Computed values

Task: estimate the r²SCAN+D3(BJ) result for InSbSe4 [P2/c] (remark: doubtful: it includes the strain energy of another functional's geometry).
Answer: energy relative to the P2/m order -13.50 meV/atom

Q: What does SG4 give for La4GeP2Se [Cmmm] (remark: doubtful: it includes the strain energy of another functional's geometry)?
A: The energy relative to the P2/m order is 27.18 meV/atom.